H atom in an interstitial position near the boundary between monoclinic HfO$_{2}$(001) and amorphous SiO$_{2}$, 5.6 Å into the monoclinic HfO2 from interface 2, bonded to 1 O at charge +1, bonded to 3 Hf at charge -1
functional: HSE06 hybrid DFT
remark: one site in one model; a metastable level; the H stays a proton, with its electrons on the stack's own atoms; its depth differs with its charge; this method missed its lab check
thermodynamic transition level ε(0/-1) referenced to the valence band maximum of monoclinic HfO$_{2}$: 2.54 eV
energy of the monoclinic HfO$_{2}$ CBM above the (0/-1) defect transition level: 3.14 eV
(0/-1) charge transition level above the VBM of amorphous SiO$_{2}$: 3.13 eV
E$_{C}$ − E$_{t}$ (0/-1, a-SiO$_{2}$): 4.34 eV